PET-OMat-S (machine-learned potential) predicts that hexagonal Er1 K1 S2 (P63/mmc) has an elastic stiffness c44 of 23.41 GPa, a Poisson's ratio from the Hill-averaged bulk and shear moduli of 0.236, a polycrystalline longitudinal sound velocity of 4.284 km/s, a transverse acoustic velocity vT in polycrystalline form of 2.516 km/s and a Debye temperature derived from elastic moduli of 281.4 K.